Crystal & Space group & System & Method & Density of states within about 0.2 eV of the Fermi energy [states/eV per atom] \\
\hline
NbPtSi (010) & Pnma, no. 62 & 7.6-Å-thick slab & HSE06 & 0.646 \\